## InAlO3 (Cm, no. 8), -2.25% uniaxial strain along [001], other dimensions held
PW91 results
computed band gap: 1.74 eV